- adsorbed CHCO on Co(0001): rev-vdW-DF2 minimum adsorbate–surface C–Co distance 1.99 Å, minimum adsorbate–surface O–Co distance 2.09 Å, intramolecular C–H bond length of the adsorbed species 1.10 Å, carbon–carbon bond length in the adsorbate 1.40 Å, intramolecular C–O bond length of the adsorbed species 1.26 Å
- Al/Co-terminated CoAl(110) with adsorbed CH3NCH: rev-vdW-DF2 minimum adsorbate–surface C–Co distance 1.90 Å, minimum adsorbate–surface C–Al distance 2.42 Å, minimum adsorbate–surface N–Al distance 1.95 Å, minimum adsorbate–surface N–Co distance 2.02 Å, largest C-H bond length inside the adsorbate 1.11 Å, largest C-N bond length inside the adsorbate 1.47 Å